DFT results

At the PBEsol ΔSCF on HSE06 geometries level, an O atom (bonded to 3 Al at 1.76 to 1.89 Å; 2.7 Å from the defect's centre; 2.4 Å into the amorphous Al2O3 from the interface) at an O vacancy (charge +2; 2.0 Å into the amorphous Al2O3 from the interface) in a stack of bilayer of a-Al₂O₃ on top of a-InGaZnO₄ (remark: atoms' shifts narrowly missed their lab check; one small model of the interface; includes a wider rearrangement of the stack; the band offset between the layers probably has the wrong sign) shows an O 1s XPS peak shift toward higher binding energy from the average position inside the amorphous InGaZnO₄ before the defect is introduced of 0.45 eV, an O 1s binding energy shift due to initial-state effects, relative to the line averaged over the interior of the amorphous InGaZnO₄ before the defect is introduced of -0.84 eV and a total minus initial-state O 1s BE shift, both measured from the mean line inside the amorphous InGaZnO₄ with the defect absent of 1.29 eV.

At the HSE06 ΔSCF on r2SCAN geometries level, an O atom (of a hydroxyl; neighbours Ga at 1.90 Å (which has 3 O), Ga at 2.02 Å (5 O); H at 0.976 Å; 0.98 Å from the defect) at an O vacancy holding two H (charge +2; as one H on metal and a hydroxyl; the missing O was bonded to 2 Ga and 2 Zn; nearest metals Ga at 1.8 Å, Zn at 2.6 Å, Zn at 2.9 Å, Ga at 3.0 Å and Zn at 3.1 Å) in a-GaZnO (Ga:Zn = 1:1) (remark: a learned potential made the glass; without the cell's charged background, about 0.2 eV higher per unit of positive charge) shows a ΔBE(O 1s) relative to the O mean in the defect-free film of 1.50 eV.

According to HSE06 ΔSCF on r2SCAN geometries, an O atom (of a hydroxyl; neighbours Zn at 1.94 Å (which has 4 O), In at 2.33 Å (4 O), In at 2.47 Å (7 O); H at 0.976 Å; 0.98 Å from the defect) at interstitial H (charge -1; as a hydroxyl; nearest metals Zn at 2.4 Å, Zn at 2.5 Å, In at 2.6 Å, In at 2.6 Å and In at 2.8 Å) in a-InZnO (In:Zn = 1:2) (remark: a learned potential made the glass; it may ionize in a larger cell; metals trap two of the electrons, and in HSE06 such forms are almost never as stable as charge +1; includes a lasting rearrangement of the glass; without the cell's charged background, about 0.2 eV higher per unit of positive charge) has a ΔBE(O 1s) relative to the O mean in the defect-free film of 0.64 eV.

At the r2SCAN ΔSCF level, an O atom (neighbours Ga at 1.80 Å (which has 3 O), Ga at 1.85 Å (3 O), Zn at 2.03 Å (4 O); 2.58 Å from the defect) at an O vacancy holding one H (charge -1; as H on metal; the missing O was bonded to 1 Ga and 3 Zn; nearest metals Ga at 1.8 Å, Zn at 1.9 Å, Zn at 2.2 Å, Zn at 2.6 Å and Zn at 3.3 Å) in amorphous multicomponent oxide with In, Ga and Zn cations in a mole ratio of 1:3:6 (remark: not checked against measurements; a learned potential made the glass; metals trap two of the electrons, and in HSE06 such forms are almost never as stable as charge +1; without the cell's charged background, about 0.2 eV higher per unit of positive charge) shows a ΔBE(O 1s) relative to the O mean in the defect-free film of 0.18 eV.

At the PBEsol ΔSCF on r2SCAN+rVV10 geometries level, an O atom (bonded to H and O; donating an H bond to N) of intact adsorbed H2O2 on bare AlN(10-10) (coverage 1.08 per nm²) (remark: not checked against measurements; at best metastable, as a reacted form is lower; less sure, as electrons probably drifted into a level that the hole pulls down) shows an O 1s BE shift (ref. O bound to H and O in H₂O₂ gas) of -3.81 eV.

At the HSE06 ΔSCF level, an O atom (bonded to 3 Al at 1.78 to 1.97 Å; 2.4 Å from the defect's centre; 1.6 Å into the amorphous Al2O3 from the interface) at an O vacancy (charge 0; 0.3 Å into the amorphous Al2O3 from the interface) in a stack of bilayer of a-ZrO₂ on top of a-Al₂O₃ (remark: atoms' shifts narrowly missed their lab check; one small model of the interface) shows an O 1s core-level shift relative to the same atom in the defect-free structure of 0.10 eV.

According to r2SCAN ΔSCF on HSE06 geometries, an O atom (bonded to 1 Zn at 1.86 Å and 2 Ga at 1.87 to 1.89 Å; 1.8 Å into the amorphous InGaZnO4 from the interface) in a stack of a-SiO₂ on a-InGaZnO₄ (model 2) (remark: atoms' shifts narrowly missed their lab check; one small model of the interface) has an O 1s core-level shift with respect to the mean binding energy in the a-InGaZnO₄ interior of 0.69 eV.

According to HSE06 ΔSCF, an O atom (bonded to 1 Al at 1.72 Å and 1 Ga at 1.83 Å with an angle of 127°; 1.0 Å into the amorphous Al2SiO5 from the interface at the Ga face (0001) of GaN) in a stack of Al₂SiO₅/GaN(0001) stack (remark: atoms' shifts narrowly missed their lab check; one small model of the interface) has an O 1s core-level shift with respect to the mean binding energy in the a-Al₂SiO₅ interior of -1.84 eV.